First-principles data

We ran r²SCAN+rVV10 on a Cl atom (in Cl2MoO; bonded to Mo) of reacted MoOCl4 (split into Cl2MoO (on Co) and 2 × Cl (on Co)) on pristine cobalt (0001) substrate (coverage 1.19 per nm²) (remark: other products may be lower) and found that its internuclear distance of the chlorine-molybdenum bond is 2.27 Å and its height h above the top non-H atom of the adsorbate-free slab is 3.6 Å.
When a Cl atom (bonded to Mo, and to W of the surface; one of 2 alike) of intact adsorbed MoCl5 on bare W(110) (coverage 0.88 per nm²) is calculated with r²SCAN+rVV10 (remark: may be in another magnetic state; at best metastable, as a reacted form is lower), the internuclear distance of the chlorine-molybdenum bond is 2.47 Å, the adsorbate–surface Cl–W bond length is 2.41 Å and the height h above the top non-H atom of the adsorbate-free slab is 2.5 Å.
We ran r²SCAN+rVV10 on a Cl atom (bonded to Mo; accepting an H bond from O) of intact adsorbed MoOCl4 on a-HfO2 functionalized with OH at 6.7 groups/nm² (coverage 0.84 per nm²) (remark: one small patch, and a learned potential made the glass; at best metastable, as a reacted form is lower; a bond of the surface opens) and found that its internuclear distance of the chlorine-molybdenum bond is 2.62 Å, its acceptor···H separation in the H bond accepted from O–H is 1.96 Å and its height h above the top non-H atom of the adsorbate-free slab is -0.5 Å.